Computed values

We ran HSE06+D3(BJ) on MoW3Te8 (Pm) (remark: doubtful: the cell's symmetry or starting geometry may have kept it from a lower structure) and found that its alloy formation enthalpy from the P21/m parent compounds MoTe2 and WTe2 is -0.608 meV atom⁻¹.